Rh2GeSb (P21/c, No. 14) / r2SCAN / E_f -0.57 eV/atom
La3Sc2Ge3 (P4/mmm, No. 123) / r2SCAN / E_f -0.85 eV/atom